Q: What does AM05 give for hcp cadmium (space group P6₃/mmc, No. 194)?
A: The density of states within about 0.2 eV of the Fermi level is 0.224 states/eV per atom and the mean Fermi velocity is 14.10 10⁵ m/s.

Task: estimate the DFT-PBE result for silicon carbide (SiC) (space group Pmma, No. 51) (pressurized to 4 GPa).
Answer: density of states within about 0.2 eV of the Fermi level 0.185 states/eV per atom and mean Fermi velocity 8.448 10⁵ m/s

Task: estimate the DFT-PBEsol result for Zr₆GaSn (space group P-6m2, No. 187) (remark: doubtful: the average over energy may be far from the value at the Fermi level itself, and can even change the other way).
Answer: density of states within about 0.2 eV of the Fermi level 0.649 states/eV per atom

Task: estimate the DFT-PBEsol result for Ti2GaC MAX phase (space group P63/mmc) (+5.4% shear strain between [0001] and [11-20]).
Answer: density of states within about 0.2 eV of the Fermi level 0.335 states/eV per atom, energy relative to the unstrained cell 13.68 meV/atom and shear stress 5.923 GPa

Task: estimate the PBE+SOC result for Ru₃Pt (space group Pmm2, No. 25).
Answer: density of states within about 0.2 eV of the Fermi level 1.079 states/eV per atom and mean Fermi velocity 3.727 10⁵ m/s

Q: What does revTPSS give for WMo6 (space group R-3)?
A: The density of states within about 0.2 eV of the Fermi level is 0.594 states/eV per atom.

Task: estimate the DFT (r2SCAN) result for Be₃InPSb₂ (space group P-6m2, No. 187) (cell parameters taken from Be₃InPAs₂).
Answer: density of states within about 0.2 eV of the Fermi level 0.215 states/eV per atom

Q: What does DFT (LDA) give for GeSc2Se2Te2 (space group R3m) (at 1 GPa)?
A: The density of states within about 0.2 eV of the Fermi level is 0.807 states/eV per atom.

Q: What does DFT (r2SCAN) give for Mn₆AlGaC₂ (space group Fm-3m, No. 225) (ferromagnetic)?
A: The density of states within about 0.2 eV of the Fermi level is 0.637 states/eV per atom, the spin polarisation near the Fermi level is -17.06 % and the largest spin moment on one atom is 2.916 μB.

Q: What does PW91 give for IrCo (space group R-3m, No. 166) (remark: not the ground state)?
A: The density of states within about 0.2 eV of the Fermi level is 1.467 states/eV per atom, the mean Fermi velocity is 3.800 10⁵ m/s, the spin polarisation near the Fermi level is -7.65 % and the largest spin moment on one atom is 1.358 μB.

Q: What does DFT-PBEsol give for Hf₂NbO₆ (space group P-3m1, No. 164) (biaxial ε_∥ = +1.5%, (0001) plane)?
A: The density of states within about 0.2 eV of the Fermi level is 0.711 states/eV per atom, the energy relative to the unstrained cell is 3.889 meV/atom and the mean in-plane stress, positive in tension is 3.976 GPa.

Q: What does PBEsol+SOC give for Li₂PdCd (space group Fm-3m, No. 225)?
A: The density of states within about 0.2 eV of the Fermi level is 0.315 states/eV per atom and the mean Fermi velocity is 9.021 10⁵ m/s.

Q: What does DFT (LDA) give for TaVN2 (space group P-6m2) (at 12 GPa)?
A: The density of states within about 0.2 eV of the Fermi level is 0.111 states/eV per atom.

Task: estimate the revPBE result for ZrSiGe₂ (space group P-4m2, No. 115).
Answer: density of states within about 0.2 eV of the Fermi level 0.574 states/eV per atom and mean Fermi velocity 3.038 10⁵ m/s

Task: estimate the revTPSS result for CaCu5-type YCu₅ (biaxial ε_∥ = -1.5%, (0001) plane) (remark: doubtful: the average over energy may be far from the value at the Fermi level itself, and can even change the other way).
Answer: density of states within about 0.2 eV of the Fermi level 0.534 states/eV per atom

Q: What does r²SCAN+D3(BJ)-ATM give for BaCaNb₂O₆ (space group P4/mmm, No. 123) (shear strain of +5.4% between the [001] and [110] directions)?
A: The density of states within about 0.2 eV of the Fermi level is 0.243 states/eV per atom, the energy relative to the unstrained cell is 7.564 meV/atom and the shear stress is 3.429 GPa.

Task: estimate the DFT (LDA) result for AgCuAl (space group P3m1, No. 156) (shear strain of +2.25% between the [1-100] and [11-20] directions) (remark: doubtful: the k-mesh, or the interpolation on it, may be too coarse).
Answer: density of states within about 0.2 eV of the Fermi level 0.294 states/eV per atom

Task: estimate the AM05 result for TaCoRe (space group P3m1, No. 156).
Answer: density of states within about 0.2 eV of the Fermi level 1.119 states/eV per atom, mean Fermi velocity 2.962 10⁵ m/s, spin polarisation near the Fermi level -44.91 % and largest spin moment on one atom 1.626 μB

Q: What does DFT (r2SCAN) give for gamma-zirconium monohydride (space group P4₂/mmc, No. 131) (pressurized to 6 GPa)?
A: The density of states within about 0.2 eV of the Fermi level is 0.453 states/eV per atom and the mean Fermi velocity is 4.115 10⁵ m/s.

Task: estimate the AM05 result for Cr₂SbTe (space group P-6m2, No. 187).
Answer: density of states within about 0.2 eV of the Fermi level 0.614 states/eV per atom, mean Fermi velocity 4.056 10⁵ m/s, spin polarisation near the Fermi level 28.45 % and largest spin moment on one atom 2.839 μB

Q: What does DFT-PBE give for YTiO₃ (space group Pm-3m, No. 221)?
A: The density of states within about 0.2 eV of the Fermi level is 0.394 states/eV per atom and the energy relative to the R-3c structure is 188.8 meV/atom.

Q: What does DFT-PBEsol give for TaZr₂C₃ (space group I4/mmm, No. 139) (cell parameters taken from TaZr₂N₃)?
A: The density of states within about 0.2 eV of the Fermi level is 0.233 states/eV per atom.

Task: estimate the DFT-PBE result for Hf₄CN₂ (space group I-4m2, No. 119) (-1.5% uniaxial strain parallel to [110]).
Answer: density of states within about 0.2 eV of the Fermi level 0.563 states/eV per atom, energy relative to the unstrained cell 2.549 meV/atom and uniaxial stress, positive in tension -3.954 GPa

Q: What does PW91 give for BaSrAl₇Ge (space group P4mm, No. 99)?
A: The density of states within about 0.2 eV of the Fermi level is 0.343 states/eV per atom.